DFT results

DFT (r2SCAN) gives MoIr₅ [P6̄2m] a spectral extent of optical hyperbolicity of 0.00 eV and an average interband contribution to Im(ε) in the 800–2500 nm range of 71.

DFT (r2SCAN) predicts that Mg₃IrPd₂Sn₃ [P6̄2m] has a spectral extent of optical hyperbolicity of 0.00 eV and an average interband contribution to Im(ε) in the 800–2500 nm range of 44.

DFT (r2SCAN) gives Mg5Au4Ga [P4/mmm] a spectral extent of optical hyperbolicity of 0.00 eV and an average interband contribution to Im(ε) in the 800–2500 nm range of 39.

DFT (r2SCAN) gives Sc₃PdO [Cmcm] a spectral extent of optical hyperbolicity of 0.00 eV and an average interband contribution to Im(ε) in the 800–2500 nm range of 29.

DFT (r2SCAN) gives HoPd₂Si₂ [I4/mmm] a spectral extent of optical hyperbolicity of 0.00 eV and an average interband contribution to Im(ε) in the 800–2500 nm range of 27.

DFT (r2SCAN) predicts that Mg₃Ir₄Al₇ [C2/m] has a spectral extent of optical hyperbolicity of 0.00 eV and an average interband contribution to Im(ε) in the 800–2500 nm range of 34.

DFT (r2SCAN) gives Ca₂Ag₅Zn₂Al [P4/mbm] a spectral extent of optical hyperbolicity of 0.00 eV and an average interband contribution to Im(ε) in the 800–2500 nm range of 46.

DFT (r2SCAN) gives CaIr₂As₂ [P4/nmm] a spectral extent of optical hyperbolicity of 0.00 eV and an average interband contribution to Im(ε) in the 800–2500 nm range of 29.

DFT (r2SCAN) gives BaAu4In2Al [R-3m] a spectral extent of optical hyperbolicity of 0.06 eV and an average interband contribution to Im(ε) in the 800–2500 nm range of 39.

DFT (r2SCAN) predicts that BaSr₂Au₂ [P2₁/m] has a spectral extent of optical hyperbolicity of 0.00 eV and an average interband contribution to Im(ε) in the 800–2500 nm range of 28.

DFT (r2SCAN) gives La₄YAg₅ [P4/mmm] a spectral extent of optical hyperbolicity of 0.00 eV and an average interband contribution to Im(ε) in the 800–2500 nm range of 25.

DFT (r2SCAN) predicts that BaCaCu₁₀ [Pmmm] has a spectral extent of optical hyperbolicity of 0.00 eV and an average interband contribution to Im(ε) in the 800–2500 nm range of 38.

DFT (r2SCAN) predicts that LuRh₃B₂ [P6/mmm] has a spectral extent of optical hyperbolicity of 0.00 eV and an average interband contribution to Im(ε) in the 800–2500 nm range of 31.

DFT (r2SCAN) gives Y₆MgNi₂ [Immm] a spectral extent of optical hyperbolicity of 0.00 eV and an average interband contribution to Im(ε) in the 800–2500 nm range of 38.

DFT (r2SCAN) gives La₄Ir₂Ag₅ [P2/m] a spectral extent of optical hyperbolicity of 0.00 eV and an average interband contribution to Im(ε) in the 800–2500 nm range of 39.

DFT (r2SCAN) gives ScMg2Au2Zn2 [R-3m] a spectral extent of optical hyperbolicity of 0.00 eV and an average interband contribution to Im(ε) in the 800–2500 nm range of 34.